Simulation summary

Q: What does HSE06 give for an O vacancy holding one H in amorphous InGaZnO4 (cooled at 3 K/ps) (mean over sites, Fermi level at the conduction band minimum, against ½O2 and ½H2) (remark: a learned potential made the glass; not checked against measurements)?
A: The formation energy (charge +1) is 3.13 eV.

Q: What does r2SCAN+rVV10 give for the band of the O-H stretch of weakly hydrogen-bonded OH bonded to Si (one mode per cell) at the reacting site before the step O-H* + Si(nPr)Cl3 → O-Si(nPr)Cl2* + HCl on (101)-oriented alpha-cristobalite SiO₂ with 4.9 Q3 Si-OH surface sites per nm² (1.6 nm² cell) (remark: such values missed their lab check in r2SCAN+rVV10)?
A: The harmonic wavenumber is 3697 cm-1 and the harmonic wavenumber with D in place of H is 2693 cm-1.

Q: What does r²SCAN give for a Ga atom (bonded to 4 O; 3.44 Å from the defect) at an O vacancy holding one H (charge +1; as H on metal; the missing O was bonded to 2 Ga and 1 Zn; nearest metals Zn at 1.9 Å, Ga at 1.9 Å, Ga at 1.9 Å, Ga at 3.2 Å and Ga at 3.4 Å) in a-In–Ga–Zn–O with cation ratio In:Ga:Zn = 1:1:4 (remark: such values missed their lab check; a learned potential made the glass)?
A: The quadrupole coupling C_Q of ⁷¹Ga is 30.2 MHz and the field-gradient asymmetry η is 0.18.

Q: What does transition-state theory on ωB97M-V//r2SCAN+rVV10 give for H2O adsorbed on a full inhibitor layer of bis(dimethylamino)dimethylsilane (bound by SiMe2(NMe2)2 + H* → SiC4H12N* + C2H7N; 1.7 per nm²) on amorphous HfO2 with 6.7 OH per nm² (1.19 nm² cell) (remark: r2SCAN+rVV10 missed its lab check on layers' densities and losses; one patch of a glass that a learned potential made)?
A: The Arrhenius activation energy of molecular desorption (250 °C) is 0.48 eV, the log10 of the rate constant of molecular desorption in s⁻¹ (150 °C) is 10.0, the log10 of the rate constant of molecular desorption in s⁻¹ (250 °C) is 11.1, the log10 of the rate constant of molecular desorption in s⁻¹ (350 °C) is 11.8 and the log10 of the rate constant of molecular desorption in s⁻¹ (450 °C) is 12.3.

Q: What does optB88-vdW//rev-vdW-DF2 give for the reaction N2H4* → 2 NH2* on Mo(110) precovered with 8.9 Cl per nm² (1.12 nm² cell) (remark: the same calculation in rev-vdW-DF2 missed its lab check on clean surfaces' barriers; the layer rearranges into a higher form than its reference, and a lower one may exist)?
A: The activation barrier from the adsorbed reactant is 0.72 eV, the reverse activation barrier from the separately adsorbed products is 2.47 eV and the energy of the transition state less that on the clean surface, both relative to the gas is 1.70 eV.

Task: estimate the r²SCAN result for Ag in hcp Ru at the symmetric tilt grain boundary with boundary plane (11-21) and rotation axis [1-100] (one solute atom per 0.84 nm²) (remark: only its sign was checked against measurements; the host has moments that may be an artifact).
Answer: Rice-Wang change in the work of separation per solute atom (negative if embrittling) (solute left where the cleavage finds it) -1.97 eV and change in the work of separation per area (solute left where the cleavage finds it) -0.38 J/m²